First-principles data

Task: estimate the HSEsol result for a neutral Ba vacancy (V(Ba)) in BaSrZn₂ [R3m] (28-atom simulation cell).
Answer: mean density of states in a window of roughly ±0.4 eV centred on EF 0.769 states/eV per atom